Computed values

crystal; symmetry; case; method; theoretical bandgap energy [eV]
monoclinic LiYO2(010) surface; P21/c; 6.1 Å thin film; DFT-PBE; 2.90